Computed values

[DFT (LDA)] rhombohedral HgGeO₃ (R3̄c) (remark: doubtful: it includes the strain energy of another functional's geometry): formation energy = -1.31 eV per atom
[r²SCAN+rVV10] RuIr2Co (I-4m2) (remark: doubtful: a missing or small moment may come from starting with too little spin, or none): formation energy = 0.10 eV per atom
[r²SCAN+rVV10] rhombohedral Ag₆Cu (R3̄): formation energy = 0.06 eV per atom
[SOGGA] rhombohedral CuFeSb (R3m) (remark: doubtful: it includes the strain energy of another functional's geometry): formation energy = 0.09 eV per atom
[DFT (LDA)] monoclinic Rb₂CaZn₂SeS₃ (Cm): formation energy = -1.35 eV per atom
[DFT-PBEsol] Tl2S2Te (Cmc21): formation energy = -0.20 eV per atom
[vdW-DF2] orthorhombic RbKZnGe (Amm2): formation energy = -0.30 eV per atom
[DFT (LDA)] TaNb2W3 (P4/mmm) (remark: doubtful: it includes the strain energy of another functional's geometry): formation energy = -0.06 eV per atom